compound	case	method	remark	result
NiCl2* dissociation to NiCl* and Cl* on the Al/Ni-terminated NiAl(110) surface at a preadsorbed CH3CH(CH2)CH3 coverage of 3.2 nm⁻²	cell cross-section 0.94 nm^2	RPBE//rev-vdW-DF2	this method puts whole depositions too far uphill; it may split as it lands	reaction energy with each species adsorbed separately -0.41 eV
hydroxylated wurtzite ZnO(0001) with 5.6 bridging OH/nm²	reaction OH* + EtOH → OEt* + H2O (surface group's replacement), periodic surface cell, 1.08 nm²	RPBE//r²SCAN+rVV10	not checked against measurements; the polar slab has an unscreened field; the product isn't quite the equation's	energy of reaction between isolated reactants and isolated products 0.17 eV; energy change from separated reactants to products still adsorbed on the surface -0.41 eV; desorption energy of the gas-phase product 0.57 eV
the reaction CHCHCCCHCHCC* → CCHCCCHCHCC* + H* on Rh(100)	-	r²SCAN+rVV10//rev-vdW-DF2	not checked against measurements	reaction energy with each species adsorbed separately 0.02 eV
Pt(CH3)2(CO)* dissociation into Pt(CH3)2* and CO* on Pt(111)	-	optB88-vdW//rev-vdW-DF2	this method puts whole depositions too far uphill	reaction energy with each species adsorbed separately -0.21 eV
the reaction ZrCp2Cl2* + H* → ZrCpCl2* + CpH* on Si-terminated ZrSi2(021) (axes c < a < b)	-	r²SCAN+rVV10//rev-vdW-DF2	this method puts whole depositions too far uphill	reaction energy with each species adsorbed separately -0.97 eV
the reaction SiH3F* → SiH3* + F* on Si-terminated HfSi(210) (axes b < c < a)	-	r²SCAN+rVV10//rev-vdW-DF2	not checked against measurements	reaction energy with each species adsorbed separately -0.24 eV
bond scission of adsorbed CHCHCH that gives C2H2* and CH* on the Al-terminated (10-11) surface of Ni2Al3	-	r²SCAN+rVV10//rev-vdW-DF2	not checked against measurements	reaction energy with each species adsorbed separately -0.83 eV
reaction Ti(N(CH3)2)3(Cp)* + H* → Ti(N(CH3)2)2(Cp)* + HN(CH3)2* on N/Ti-terminated TiN(100)	-	RPBE//rev-vdW-DF2	this method puts whole depositions too far uphill	reaction energy with each species adsorbed separately -2.00 eV
step N2O* → NO* + N* on hfac-precovered Ru(0001) (1.3 hfac/nm²)	1.59 nm² cell, hfac: hexafluoroacetylacetonate	optB88-vdW//rev-vdW-DF2	not checked against measurements	reaction energy with each species adsorbed separately -2.30 eV
ScF3(100) at its fivefold site	ligand transfer F* + Zn(CH3)2 → CH3* + ZnF(CH3), which hands CH3 to a top Sc atom (originally bonded to 5 F), 1.62 nm² cell	r²SCAN+rVV10	not checked against measurements; the product has a lower form	E_rxn, isolated reactants to isolated products 2.12 eV
reaction SiH2Cl2* → SiHCl2* + H* on Si-terminated MnP-type RhSi(011) (axes b < a < c) precovered with 4.4 CH2CHCH2 per nm²	cell cross-section 1.58 nm^2	r²SCAN+rVV10//rev-vdW-DF2	not checked against measurements; the layer rearranges into a higher form than its reference, and a lower one may exist	reaction energy with each species adsorbed separately -0.67 eV
clean GaN(0001)-2×2 with Ga adatoms	reaction Zn(C2H5)2(g) → ZnC2H5* + C2H5* (dissociative adsorption; ZnC2H5 goes to the Ga rest atom and C2H5 to the Ga adatom) at an adatom and the nearest rest atom (bare Ga and bare Ga), 1.05 nm² cell	ωB97M-V//r²SCAN+rVV10	not checked against measurements; one fragment hasn't reached its own site; other bonds change too	ΔE_rxn from the separated reactants to the product -2.07 eV